Simulation summary

DFT-PBEsol run on Ag2 Cu1 Sb1 Te4 (I-4) finished: E_f = 0.01 eV atom⁻¹
DD-RSH-CAM run on Bi2LaGaO6 (R3) finished: calculated minimum direct energy gap = 4.778 eV, median optical transition energy = 8.098 eV